Zn2GaNO2 in Cmc21 / HSE / lattice constant a 9.638 Å / lattice constant b 5.608 Å / lattice constant c 5.235 Å / density 5.785 g/cm³ / mean distance to the nearest neighbour 1.922 Å